First-principles data

With PBEsol on HSE06 geometries, we obtain for substitutional Li on the Mg site (Li_Mg) in magnesium monoxide [Fm-3m] (charge +1, spin 1, about Cs symmetry) (remark: HSE06, which gave the structure, may spread the hole too far) a combined contribution of all lithium atoms to the net spin magnetisation of 0.00 electrons, a combined contribution of all magnesium atoms to the net spin magnetisation of -0.04 electrons and a combined contribution of all oxygen atoms to the net spin magnetisation of 2.04 electrons.